Computed values

ordered Hf0.5Zr0.5O2 [No. 65], Y replacing Zr by DD-RSH-CAM → nearest-neighbor Y-O distance (charge state +1) 2.10 Å, distance of the Y atom from the lattice site, charge +1 0.37 Å, nearest-neighbor Y-O distance (charge state 0) 2.16 Å, distance of the Y atom from the lattice site, charge 0 0.14 Å, nearest-neighbor Y-O distance (charge state -1) 2.22 Å, distance of the Y atom from the lattice site, charge -1 0.01 Å
inverse spinel dizinc stannate [No. 91], Y replacing Zn, on the 4c site with 4 O neighbours at a mean 1.99 Å by DD-RSH-CAM → nearest-neighbor Y-O distance (charge state +1) 2.10 Å, distance of the Y atom from the lattice site, charge +1 0.02 Å